Simulation summary

According to DFT (PBEsol), Sc₂Nb₂AlC₂Cl (P6₃/mmc, hexagonal) has a volume of 15 Å³/atom. According to r²SCAN+rVV10, Ta₇Se₂S (C2/m, monoclinic) has a shear modulus of 67 GPa and a Young's modulus of 169 GPa. At the DFT (r2SCAN) level, AlZr₄N₃ (P6₃/mmc, hexagonal) shows a volume of 14 Å³/atom. According to r²SCAN+rVV10, Sn₉O₁₄ (P2/c, monoclinic) has a shear modulus of 46 GPa and a Young's modulus of 109 GPa. At the DFT (r2SCAN) level, Si₄₁C₃₉ (P-4, tetragonal) shows a formation energy of -0.2 eV/atom. According to DFT (PBEsol), Y₂Si₂O₇ (Pcca, orthorhombic) has a formation energy of -3.2 eV/atom. According to DFT (r2SCAN), TlMg₇Zn₆Te₇Se₇ (R3, rhombohedral) has a calculated band gap with spin-orbit coupling of 0.28 eV. At the DFT (r2SCAN) level, KAuC (Cmcm, orthorhombic) shows a shear modulus of 19 GPa and a Young's modulus of 49 GPa. According to DFT (PBEsol), Ba₆AgS₅ (P-3m1, trigonal) has a calculated band gap of 0.0 eV. According to r²SCAN+rVV10, the (110) surface of body-centered cubic Ba has a surface energy of 0.4 J/m2. At the DFT (r2SCAN) level, Eu₃GaO (I4/mcm, tetragonal) shows a formation energy of -1.5 eV/atom. According to DFT (r2SCAN), Nb9Ni11Sn11 (C2) has a shear modulus of 71 GPa and a Young's modulus of 183 GPa.